Relaxed structures from a DFT study of these cases:
- an O vacancy with added 2 H near the interface of SiO2 on Si(001) (model 2)
- an O vacancy near the interface of SiO2 on Si(001) (model 2)

They can include metastable forms and reference structures, such as a clean host or a free molecule. Learned potentials proposed many of the starting structures, and made any amorphous part.

A periodic cell (H8O83Si167, charge +4), relaxed in r2SCAN:
258
Lattice="12.1738 0 0 0 12.1738 0 0.0833 -0.0539 29.9199" pbc="T T T"
H 12.104 8.187 0.091
Si 9.048 6.955 0.284
Si 6.956 10.723 0.56
Si 4.115 5.253 0.714
Si 0.912 0.392 0.836
O 7.82 7.884 0.806
O 8.631 5.528 0.93
Si 10.051 2.985 1.088
O 3.904 6.811 1.109
Si 11.152 7.747 1.126
H 3.449 1.219 1.222
Si 0.015 4.071 1.208
O 2.012 11.401 1.182
Si 4.838 1.742 1.262
Si 10.884 11.619 1.291
O 2.96 9.087 1.949
Si 7.267 8.856 1.998
Si 6.109 0.042 2.226
Si 8.73 4.565 2.246
Si 1.119 2.321 2.307
Si 4.718 3.747 2.403
Si 3.54 7.646 2.45
Si 9.893 1.126 2.498
Si 12.053 6.04 2.462
Si 10.964 9.63 2.5
Si 2.489 10.556 2.487
Si 6.728 4.259 3.543
Si 7.902 0.653 3.648
Si 5.577 7.996 3.583
Si 4.34 11.491 3.649
Si 2.938 2.99 3.695
Si 1.772 6.642 3.729
Si 9.001 9.192 3.679
Si 10.27 5.444 3.832
Si 11.627 1.816 3.876
Si 0.597 10.219 3.87
Si 6.133 6.105 4.913
Si 3.665 1.155 4.992
Si 7.299 2.472 4.999
Si 9.636 7.332 5.045
Si 4.92 9.711 5.049
Si 8.471 11.001 5.046
Si 2.398 4.815 5.067
Si 0.021 12.106 5.144
Si 10.974 3.65 5.171
Si 1.22 8.407 5.172
Si 4.288 5.469 6.319
Si 1.884 0.57 6.421
Si 5.482 1.826 6.352
Si 9.104 3.03 6.426
Si 7.849 6.692 6.422
Si 11.48 7.88 6.447
Si 3.082 9.089 6.427
Si 6.694 10.366 6.436
Si 10.323 11.544 6.429
Si 0.613 4.269 6.496
Si 4.889 3.65 7.714
Si 3.685 7.257 7.746
Si 6.085 0.019 7.751
Si 9.735 1.2 7.77
Si 1.256 2.397 7.775
Si 8.514 4.867 7.764
Si 12.159 6.086 7.818
Si 7.284 8.523 7.767
Si 10.937 9.722 7.785
Si 2.466 10.915 7.775
Si 7.922 0.587 9.112
Si 11.59 1.784 9.111
Si 3.075 3.045 9.108
Si 6.688 4.244 9.116
Si 10.318 5.464 9.149
Si 1.835 6.723 9.12
Si 5.465 7.911 9.125
Si 9.106 9.116 9.127
Si 0.624 10.333 9.116
Si 4.283 11.58 9.117
Si 10.964 3.604 10.449
Si 2.464 4.882 10.441
Si 3.671 1.214 10.481
Si 7.298 2.393 10.456
Si 6.114 6.09 10.456
Si 9.743 7.313 10.482
Si 1.241 8.535 10.502
Si 4.878 9.751 10.466
Si 8.534 10.945 10.478
Si 0.033 12.138 10.495
Si 9.13 2.965 11.794
Si 0.615 4.273 11.761
Si 4.283 5.496 11.804
Si 7.914 6.72 11.826
Si 11.559 7.944 11.836
Si 3.069 9.187 11.842
Si 6.705 10.361 11.816
Si 10.386 11.492 11.838
Si 1.87 0.573 11.86
Si 5.492 1.802 11.852
Si 1.297 2.48 13.1
Si 8.524 4.823 13.07
Si 12.155 6.082 13.111
Si 3.712 7.344 13.132
Si 9.738 1.124 13.163
Si 4.918 3.67 13.153
Si 7.35 8.578 13.179
Si 6.027 12.122 13.221
Si 11.002 9.72 13.295
Si 2.477 10.944 13.306
Si 11.649 1.766 14.388
Si 10.292 5.444 14.433
Si 1.822 6.753 14.366
Si 7.901 0.457 14.526
Si 3.101 3.073 14.501
Si 6.752 4.296 14.501
Si 5.53 7.973 14.505
Si 9.146 9.111 14.631
Si 0.668 10.31 14.692
Si 4.29 11.513 14.736
Si 11.116 3.654 15.712
Si 2.599 5.027 15.694
Si 7.394 2.414 15.754
Si 6.375 6.221 15.816
Si 0.13 0.106 15.901
Si 3.709 1.31 15.935
Si 9.423 7.106 15.859
Si 1.182 8.354 15.957
Si 4.866 9.589 16.11
Si 8.475 10.889 16.064
O 7.894 6.649 16.43
Si 9.523 2.281 16.646
Si 10.24 0.029 17.013
Si 0.69 4.552 16.991
Si 4.259 6.082 17.049
Si 11.494 7.336 17.119
Si 5.597 2.012 17.192
Si 1.853 0.928 17.331
Si 3.21 8.26 17.298
Si 6.744 9.988 17.54
O 12.125 5.895 17.61
O 5.438 3.406 18.017
H 2.209 11.978 18.232
O 6.022 0.907 18.282
Si 1.562 3.027 18.507
O 11.291 8.21 18.469
Si 4.374 4.434 18.695
O 2.937 8.569 18.887
O 3.017 3.589 19.005
Si 6.014 11.647 19.018
Si 10.537 11.632 19.226
O 9.794 10.204 19.317
O 8.808 7.839 19.373
Si 7.275 8.445 19.357
O 6.216 7.209 19.538
Si 10.199 8.658 19.557
O 4.538 11.381 19.627
O 0.615 2.981 19.826
O 12.052 11.662 19.807
O 5.028 4.941 20.096
O 9.618 0.43 20.17
O 7.061 11.777 20.249
H 10.076 1.907 20.264
H 7.653 4.286 20.53
Si 2.871 8.348 20.498
H 7.122 9.28 20.568
O 10.337 2.782 20.703
Si 5.335 6.43 20.67
O 2.307 -0.018 20.79
O 3.951 7.21 20.94
O 1.372 7.97 20.952
O 10.911 8.62 20.983
Si 3.663 11.266 20.987
Si 8.231 0.292 21.079
Si 11.98 2.738 21.174
O 3.274 9.723 21.224
Si 0.738 12.043 21.154
O 7.964 1.871 21.339
O 8.131 4.447 21.362
O 0.145 1.272 21.72
O 11.697 6.358 21.823
Si 12.141 7.907 21.757
O 6.24 6.187 22.011
Si 9.022 2.921 22.069
O 4.542 11.759 22.234
O 12.109 3.832 22.304
O 0.56 10.93 22.272
H 8.492 11.703 22.296
Si 7.095 4.986 22.656
O 6.248 3.658 22.957
Si 11.925 5.285 22.994
O 12.191 8.624 23.214
Si 12.138 10.207 23.587
O 1.097 5.707 23.745
Si 4.54 0.009 23.796
O 4.875 1.584 23.819
O 10.645 10.797 23.821
O 8.104 5.314 23.852
O 10.699 5.318 24.019
Si 5.955 2.682 24.241
O 3.072 11.891 24.402
O 5.658 11.396 24.639
O 7.298 1.941 24.765
Si 9.381 4.868 24.803
O 8.149 10.646 24.803
O 0.894 10.5 24.876
O 5.567 6.287 25.047
O 6.253 8.86 24.956
O 9.502 3.294 25.123
Si 9.658 11.137 25.07
O 3.159 5.227 25.151
Si 1.565 5.381 25.249
O 9.574 0.586 25.268
O 5.35 3.673 25.345
Si 6.665 10.373 25.361
Si 8.727 1.947 25.549
Si 2.318 10.977 25.496
O 0.872 3.959 25.652
Si 4.654 5.087 25.666
Si 5.976 7.6 25.919
O 3.241 9.71 25.889
O 9.257 5.668 26.193
O 1.153 6.619 26.207
O 10.252 10.227 26.265
O 2.842 2.413 26.479
Si 1.324 2.88 26.782
O 7.299 7.316 26.799
O 0.368 1.55 26.882
O 4.76 7.904 26.933
O 2.08 11.76 26.886
O 6.598 10.521 26.993
O 8.467 2.102 27.131
H 3.555 2.536 27.112
O 4.682 5.195 27.277
Si 3.646 9.001 27.295
Si 8.241 6.135 27.356
O 11.935 8.489 27.524
Si 1.012 7.426 27.604
Si 11.067 9.868 27.603
Si 0.843 0.214 27.703
O 7.305 4.873 27.795
O 2.341 8.3 27.939
O 11.959 11.187 27.921
O 5.495 2.925 28.152
O 1.218 3.67 28.174
Si 5.79 4.523 28.233
O 5.464 0.293 28.297
O 4.34 10.056 28.332
Si 5.756 10.86 28.358
O 9.248 0.112 28.57
Si 8.773 1.658 28.631
O 9.101 6.705 28.6
O 0.879 6.265 28.752
O 9.948 9.749 28.801
Si 5.827 1.656 29.106
O 1.252 0.721 29.195
Si 1.321 4.789 29.306
O 9.813 2.624 29.413
O 7.407 1.718 29.494
Si 9.342 11.041 29.63
O 5.533 5.105 29.714
O 2.875 4.763 29.814

A periodic cell (H8O83Si167, charge +4), relaxed in r2SCAN:
258
Lattice="12.1738 0 0 0 12.1738 0 0.0833 -0.0539 29.9199" pbc="T T T"
H 12.091 8.189 0.084
Si 9.046 6.928 0.261
Si 7 10.728 0.545
Si 4.1 5.221 0.687
O 7.827 7.888 0.747
Si 0.924 0.396 0.833
O 8.608 5.525 0.942
H 3.5 1.204 1.138
Si 10.076 2.985 1.13
O 3.857 6.773 1.083
Si 11.147 7.733 1.115
Si 4.886 1.732 1.219
Si 0.034 4.065 1.236
O 2.021 11.395 1.157
Si 10.895 11.626 1.271
O 2.963 9.069 1.921
Si 7.286 8.841 1.966
Si 6.129 0.03 2.212
Si 1.135 2.305 2.318
Si 8.732 4.558 2.254
Si 4.734 3.725 2.378
Si 3.531 7.624 2.425
Si 9.905 1.113 2.507
Si 12.056 6.04 2.467
Si 10.959 9.629 2.475
Si 2.493 10.54 2.461
Si 6.731 4.234 3.543
Si 5.582 7.97 3.548
Si 7.912 0.631 3.649
Si 4.349 11.47 3.627
Si 2.961 2.966 3.686
Si 1.779 6.63 3.729
Si 9.009 9.168 3.663
Si 10.277 5.429 3.835
Si 0.603 10.2 3.848
Si 11.641 1.791 3.885
Si 6.13 6.085 4.901
Si 3.672 1.126 4.984
Si 7.297 2.444 5
Si 9.632 7.314 5.044
Si 4.921 9.683 5.024
Si 8.471 10.971 5.038
Si 2.401 4.791 5.055
Si 0.027 12.075 5.14
Si 10.973 3.627 5.17
Si 1.217 8.394 5.162
Si 4.287 5.437 6.312
Si 1.892 0.533 6.417
Si 5.483 1.787 6.356
Si 9.103 2.999 6.424
Si 7.847 6.664 6.417
Si 11.485 7.851 6.441
Si 3.088 9.061 6.417
Si 6.696 10.328 6.425
Si 10.328 11.508 6.423
Si 0.617 4.235 6.489
Si 4.884 3.616 7.71
Si 3.677 7.222 7.735
Si 6.08 12.144 7.748
Si 9.73 1.163 7.763
Si 1.253 2.36 7.767
Si 8.505 4.835 7.76
Si 12.155 6.053 7.809
Si 7.275 8.489 7.767
Si 10.935 9.686 7.78
Si 2.465 10.879 7.771
Si 7.922 0.542 9.107
Si 11.588 1.741 9.106
Si 3.071 2.998 9.104
Si 6.681 4.206 9.116
Si 10.315 5.423 9.142
Si 1.829 6.682 9.114
Si 5.453 7.869 9.12
Si 9.108 9.075 9.123
Si 0.624 10.289 9.115
Si 4.286 11.52 9.122
Si 7.291 2.35 10.447
Si 10.955 3.562 10.441
Si 2.45 4.837 10.432
Si 3.671 1.159 10.467
Si 6.103 6.056 10.456
Si 9.739 7.27 10.479
Si 1.23 8.487 10.501
Si 4.854 9.685 10.483
Si 8.528 10.9 10.474
Si 12.194 12.09 10.49
Si 1.876 0.509 11.84
Si 5.489 1.743 11.842
Si 9.123 2.916 11.787
Si 0.608 4.216 11.759
Si 4.268 5.445 11.795
Si 7.907 6.684 11.825
Si 11.554 7.894 11.839
Si 6.697 10.298 11.8
Si 10.374 11.454 11.848
Si 3.04 9.114 11.877
Si 1.278 2.396 13.073
Si 4.916 3.623 13.129
Si 8.505 4.78 13.054
Si 12.132 6.022 13.113
Si 9.721 1.088 13.175
Si 3.687 7.255 13.173
Si 7.353 8.542 13.19
Si 6.04 12.054 13.197
Si 10.983 9.67 13.296
Si 2.445 10.893 13.32
Si 11.644 1.75 14.377
Si 3.095 2.988 14.446
Si 10.268 5.397 14.425
Si 1.773 6.668 14.42
Si 7.866 0.431 14.529
Si 6.74 4.228 14.486
Si 5.529 7.913 14.503
Si 9.14 9.105 14.666
Si 0.621 10.28 14.718
Si 4.305 11.427 14.699
Si 7.384 2.362 15.737
Si 10.958 3.538 15.684
Si 2.576 4.88 15.723
Si 6.374 6.153 15.798
Si 12.172 0.081 15.929
Si 3.752 1.24 15.865
Si 9.405 7.067 15.851
Si 1.161 8.316 15.984
Si 4.886 9.532 16.103
Si 8.497 10.915 16.104
O 7.881 6.595 16.425
Si 0.5 4.475 16.935
Si 9.354 2.449 16.987
Si 4.235 6.009 17.021
Si 11.466 7.29 17.127
Si 10.139 0.192 17.151
Si 1.874 0.795 17.195
Si 5.602 1.971 17.161
Si 3.228 8.208 17.278
Si 6.774 9.928 17.528
O 12.116 5.847 17.604
O 5.346 3.317 18.045
O 6.022 0.84 18.23
Si 1.681 2.951 18.166
H 2.266 11.98 18.227
H 9.107 3.088 18.3
O 11.294 8.08 18.523
Si 4.337 4.393 18.703
O 3.055 8.528 18.877
O 2.922 3.571 18.995
Si 6.082 11.599 18.992
O 9.883 10.202 19.141
Si 10.556 11.662 19.33
Si 7.266 8.395 19.375
O 6.275 7.096 19.52
O 8.825 7.882 19.49
Si 10.23 8.688 19.554
O 4.628 11.314 19.65
O 12.131 11.64 19.784
O 4.907 4.911 20.118
O 7.187 11.776 20.175
O 10.57 3.258 20.272
Si 2.95 8.325 20.485
O 9.779 0.171 20.59
H 6.987 9.235 20.565
O 2.401 0.033 20.72
O 8.07 2.062 20.669
Si 5.385 6.359 20.677
O 1.441 7.893 20.869
Si 0.821 0.044 21.04
Si 8.236 0.458 21.018
O 4.069 7.253 20.99
O 11.009 8.793 20.951
Si 3.704 11.252 20.971
Si 9.137 3.168 21.068
O 0.346 1.604 21.248
O 3.216 9.737 21.209
O 8.46 4.556 21.441
Si 11.55 2.82 21.521
Si 12.23 8.04 21.696
O 11.655 6.543 21.892
O 6.31 6.027 21.979
O 0.115 4.014 22.246
O 4.567 11.704 22.245
O 10.094 2.523 22.417
O 0.576 11.402 22.383
H 8.058 0.234 22.453
Si 7.288 4.884 22.562
O 6.572 3.463 22.866
Si 11.958 5.428 22.99
O 0.264 8.873 23.068
H 9.924 2.746 23.424
Si 12.238 10.408 23.548
Si 4.605 -0.002 23.789
O 4.961 1.568 23.751
O 1.07 5.88 23.806
O 10.687 10.807 23.791
O 8.079 5.316 23.912
O 10.694 5.272 23.966
Si 6.053 2.648 24.18
O 3.155 11.929 24.45
O 5.722 11.395 24.639
O 9.504 3.172 24.746
Si 9.379 4.841 24.756
O 8.204 10.629 24.784
O 7.287 1.868 24.908
O 6.316 8.859 24.94
O 0.938 10.626 24.892
O 5.526 6.343 24.97
Si 9.713 11.097 25.049
O 3.166 5.205 25.057
O 5.407 3.729 25.165
O 9.628 0.552 25.264
Si 1.591 5.41 25.253
Si 6.723 10.365 25.354
Si 8.776 1.895 25.53
Si 2.38 11.021 25.53
O 0.883 3.974 25.597
Si 4.669 5.1 25.558
Si 6.024 7.587 25.877
O 3.259 9.716 25.911
O 9.305 5.415 26.245
O 10.32 10.189 26.234
O 1.235 6.598 26.284
O 2.869 2.521 26.5
O 7.38 7.2 26.676
O 0.41 1.565 26.848
Si 1.328 2.923 26.765
O 4.859 7.932 26.943
O 2.157 11.802 26.926
O 6.67 10.505 26.987
O 8.771 2.27 27.082
H 3.555 2.562 27.175
O 4.691 5.184 27.172
Si 8.258 6.025 27.338
Si 3.715 9.003 27.303
O 12.015 8.51 27.546
Si 11.125 9.879 27.591
Si 0.884 0.245 27.699
Si 1.084 7.437 27.66
O 7.282 4.807 27.783
O 11.998 11.215 27.886
O 2.429 8.29 27.973
O 5.415 2.911 28.091
O 1.122 3.728 28.136
Si 5.745 4.505 28.177
O 5.538 0.292 28.256
O 4.401 10.07 28.329
Si 5.825 10.859 28.349
O 9.247 0.152 28.523
Si 8.862 1.725 28.593
O 9.101 6.632 28.575
O 0.918 6.296 28.82
O 9.983 9.784 28.767
Si 5.855 1.672 29.048
O 1.253 0.762 29.197
O 7.443 1.844 29.346
Si 1.309 4.784 29.318
O 9.889 2.628 29.445
O 5.493 5.103 29.65
Si 9.369 11.079 29.591
O 2.876 4.689 29.78

A periodic cell (H8O83Si167, charge +4), relaxed in r2SCAN:
258
Lattice="12.1738 0 0 0 12.1738 0 0.0833 -0.0539 29.9199" pbc="T T T"
H 12.098 8.163 0.044
Si 9.07 6.95 0.269
Si 7.052 10.75 0.53
Si 4.113 5.259 0.616
O 7.842 7.903 0.745
Si 0.95 0.426 0.817
O 8.62 5.538 0.923
H 3.539 1.241 1.073
Si 10.098 3.015 1.144
O 3.863 6.797 1.06
Si 11.168 7.757 1.113
Si 4.925 1.764 1.202
Si 0.051 4.114 1.213
O 2.042 11.424 1.151
Si 10.92 11.649 1.252
O 2.966 9.091 1.907
Si 7.304 8.861 1.967
Si 6.148 0.05 2.204
Si 1.142 2.343 2.301
Si 4.748 3.771 2.333
Si 8.74 4.587 2.254
Si 3.536 7.644 2.412
Si 9.917 1.132 2.498
Si 12.065 6.068 2.475
Si 10.978 9.66 2.467
Si 2.501 10.562 2.459
Si 6.731 4.268 3.537
Si 5.579 7.998 3.544
Si 4.354 11.494 3.623
Si 7.92 0.654 3.65
Si 2.973 3.009 3.664
Si 1.791 6.663 3.732
Si 9.026 9.192 3.661
Si 10.281 5.457 3.838
Si 11.649 1.812 3.879
Si 0.616 10.226 3.85
Si 6.117 6.112 4.909
Si 3.663 1.159 4.975
Si 7.284 2.469 4.998
Si 4.907 9.707 5.031
Si 8.464 10.991 5.043
Si 2.392 4.817 5.06
Si 9.624 7.338 5.058
Si 0.02 12.099 5.145
Si 10.957 3.644 5.172
Si 1.204 8.42 5.174
Si 4.273 5.462 6.329
Si 1.881 0.559 6.426
Si 5.468 1.813 6.362
Si 9.085 3.02 6.434
Si 7.836 6.686 6.429
Si 3.074 9.085 6.437
Si 6.684 10.347 6.438
Si 10.316 11.531 6.436
Si 0.602 4.252 6.496
Si 11.477 7.871 6.462
Si 4.851 3.633 7.731
Si 6.05 -0.008 7.759
Si 9.694 1.181 7.781
Si 1.218 2.377 7.785
Si 8.472 4.851 7.781
Si 12.125 6.064 7.831
Si 3.648 7.245 7.761
Si 7.24 8.505 7.788
Si 10.897 9.706 7.802
Si 2.434 10.903 7.792
Si 7.887 0.557 9.136
Si 11.548 1.758 9.133
Si 3.033 3.009 9.13
Si 6.645 4.222 9.142
Si 1.799 6.687 9.144
Si 0.583 10.309 9.145
Si 4.258 11.545 9.144
Si 10.281 5.435 9.168
Si 5.421 7.893 9.158
Si 9.069 9.092 9.155
Si 3.617 1.168 10.503
Si 7.236 2.362 10.481
Si 10.9 3.573 10.481
Si 2.402 4.836 10.472
Si 6.044 6.065 10.492
Si 9.685 7.279 10.508
Si 1.178 8.497 10.524
Si 4.814 9.72 10.518
Si 8.462 10.911 10.517
Si 12.125 12.105 10.527
Si 9.064 2.928 11.834
Si 0.554 4.218 11.805
Si 4.214 5.438 11.845
Si 1.813 0.515 11.875
Si 5.437 1.752 11.887
Si 7.846 6.692 11.859
Si 11.498 7.899 11.871
Si 2.988 9.141 11.891
Si 6.639 10.332 11.88
Si 10.302 11.467 11.9
Si 1.205 2.389 13.122
Si 8.428 4.793 13.104
Si 9.621 1.094 13.236
Si 4.867 3.614 13.198
Si 12.062 6.029 13.155
Si 3.603 7.279 13.172
Si 7.279 8.54 13.238
Si 10.919 9.672 13.335
Si 5.965 12.095 13.296
Si 2.355 10.892 13.36
Si 11.553 1.741 14.416
Si 1.708 6.704 14.439
Si 3.028 2.981 14.496
Si 10.197 5.381 14.472
Si 5.436 7.882 14.524
Si 6.694 4.209 14.578
Si 7.773 0.522 14.666
Si 9.075 9.104 14.703
Si 0.537 10.281 14.789
Si 4.188 11.448 14.762
Si 10.824 3.493 15.723
Si 2.49 4.912 15.696
Si 6.273 6.14 15.859
Si 9.313 7.06 15.892
Si 12.078 0.09 15.996
Si 3.611 1.24 15.973
Si 7.393 2.456 15.984
Si 1.044 8.303 16.064
Si 4.753 9.492 16.097
Si 8.414 10.914 16.137
O 7.783 6.614 16.473
Si 0.477 4.416 16.822
Si 4.117 5.946 17.1
Si 9.986 0.316 17.157
Si 11.352 7.196 17.211
Si 1.717 0.842 17.347
Si 5.478 1.972 17.251
Si 3.127 8.165 17.323
Si 9.354 2.628 17.383
Si 6.664 9.831 17.478
O 12.037 5.752 17.555
O 6.031 0.801 18.242
O 4.981 3.155 18.264
H 2.093 11.919 18.271
Si 1.274 2.965 18.416
O 11.114 7.745 18.725
Si 4.014 4.327 18.817
O 2.988 8.531 18.928
Si 5.981 11.508 18.886
O 10.063 10.103 19.011
H 11.098 3.056 19.086
O 2.545 3.634 19.204
Si 10.579 11.603 19.204
Si 7.064 8.364 19.42
O 6.204 6.962 19.576
Si 10.154 8.62 19.646
O 4.537 11.318 19.589
O 11.935 2.971 19.657
O 8.649 8.037 19.72
O 12.061 11.781 19.845
O 7.134 11.514 20.079
O 4.664 4.863 20.213
Si 2.891 8.357 20.532
H 6.569 9.165 20.564
O 7.811 1.793 20.686
Si 5.233 6.291 20.702
O 2.396 0.085 20.767
O 9.646 11.992 20.781
O 1.373 7.995 20.953
Si 3.69 11.27 20.953
Si 0.83 0.006 21.122
Si 7.989 0.22 21.053
O 8.319 4.612 21.139
O 3.991 7.266 21.051
O 10.923 8.836 21.051
O 3.217 9.766 21.244
Si 11.649 2.771 21.337
Si 8.483 3.033 21.429
O 10.038 2.651 21.612
H 10.082 11.621 21.579
O 0.263 1.428 21.679
Si 12.153 8.046 21.769
O 11.623 6.527 21.866
O 6.155 5.913 22.035
O 12.212 4.003 22.141
O 0.661 11.076 22.247
O 4.629 11.729 22.178
H 7.835 -0.028 22.489
Si 7.416 5.049 22.459
O 7.255 3.292 22.745
Si 12.005 5.403 22.938
O 0.136 8.761 23.223
O 5.203 1.596 23.561
Si 0.103 10.344 23.566
Si 4.705 0.045 23.713
O 8.26 5.483 23.738
O 1.194 5.811 23.656
O 10.752 10.929 23.71
O 10.846 5.334 24.038
Si 6.33 2.593 24.071
O 3.258 12.055 24.408
O 5.801 11.443 24.582
O 9.477 3.287 24.723
O 5.685 3.916 24.67
Si 9.474 4.912 24.718
O 5.656 6.462 24.849
O 1.036 10.688 24.835
O 8.289 10.778 24.77
O 3.321 5.21 24.868
O 6.456 8.94 24.929
O 7.409 1.807 24.953
Si 9.816 11.201 25.027
Si 1.74 5.41 25.121
O 9.8 0.647 25.245
Si 4.84 5.152 25.327
Si 6.817 10.454 25.347
Si 8.936 1.984 25.525
O 1.049 3.985 25.523
Si 2.48 11.107 25.476
Si 6.104 7.66 25.839
O 3.364 9.799 25.826
O 1.389 6.613 26.148
O 10.441 10.231 26.141
O 9.321 5.541 26.178
O 2.989 2.591 26.513
Si 1.425 2.953 26.729
O 7.4 7.252 26.71
O 0.516 1.585 26.792
O 4.88 7.951 26.845
O 4.873 5.093 26.93
O 2.255 11.854 26.884
O 6.739 10.587 26.969
O 8.894 2.32 27.082
H 3.623 2.548 27.236
Si 3.768 9.05 27.223
Si 8.311 6.08 27.334
O 12.072 8.51 27.422
Si 1.152 7.445 27.531
Si 11.211 9.895 27.525
Si 0.967 0.272 27.666
O 7.374 4.826 27.769
O 12.102 11.219 27.817
O 2.468 8.34 27.859
O 5.505 2.919 28.049
O 1.126 3.743 28.088
Si 5.822 4.514 28.09
O 5.556 0.318 28.252
O 4.465 10.081 28.27
Si 5.876 10.892 28.344
O 9.324 0.17 28.477
Si 8.94 1.742 28.583
O 9.153 6.671 28.574
O 0.959 6.317 28.692
O 10.057 9.815 28.685
Si 5.916 1.691 29.04
O 1.301 0.777 29.171
O 7.508 1.836 29.311
Si 1.314 4.817 29.262
O 9.943 2.645 29.455
O 5.456 5.182 29.505
Si 9.433 11.091 29.545
O 2.881 4.725 29.718
